Computed values

cubic HfPt2Al (space group No. 225) was studied in PET-OMAD-S (machine-learned potential), where its average volume per atom equals 16 Å^3/atom. Within PET-MAD-S 1.6 (machine-learned potential), monoclinic Li2HgSnS2Te2 (space group No. 5) is found to have a K0 of 31 GPa. Within WC, a 2D slab of InGaSSe (biaxial strain ε∥ = -0.75%) is found to have a reciprocal of the direction-averaged inverse hole effective mass of 0.686 mₑ. orthorhombic indium monosulfide (InS) (space group No. 58) (ε_[100] = +3%, uniaxial) was studied in HSE06 hybrid DFT, where its longest In bond length in the first coordination shell equals 2.806 Å and its average transverse strain equals -0.421 %. rhombohedral Mn2Fe3GaS8 (space group No. 166) was studied in HSE06 hybrid DFT (remark: doubtful), where its ΔHf equals -0.6 eV atom⁻¹. Au6Mn5 (space group Immm) was studied in MACE-MPA-0 (machine-learned potential) (remark: not the ground state), where its average volume per atom equals 17 Å^3/atom. cubic RhGe2 (space group No. 225) was studied in rSCAN, where its average volume per atom equals 17 Å^3/atom. hexagonal germanium carbide (GeC) (space group No. 194) (ε_[0001] = -1.2%, uniaxial) was studied in GFN1-xTB (tight binding) (remark: doubtful: it relaxed to a cell whose proportions differ from the given one's by over 8%), where its average volume per atom equals 19 Å^3/atom. tetragonal LuCu2O4 (space group No. 88) (ε_[001] = +1%, uniaxial) was studied in DFT (PBEsol), where its average volume per atom equals 10 Å^3/atom. Within DFT (PBEsol), MnFe2 (space group Cmcm) is found to have a unit-cell parameter a of 2.440 Å, a b of 12.68 Å, a unit cell dimension c of 3.861 Å, a density of 9.261 g/cm3 and a mean NN distance of 2.387 Å. cubic MgLaYAl (space group No. 215) was studied in optB88-vdW, where its electronic density of states near the Fermi level (within about 0.4 eV) equals 0.799 states/eV per atom and its ΔE relative to the F-43m configuration equals 15.77 meV/atom. Within SCAN+rVV10, monoclinic Ti4Se3S (space group No. 5) is found to have a ΔHf of -1.4 eV atom⁻¹.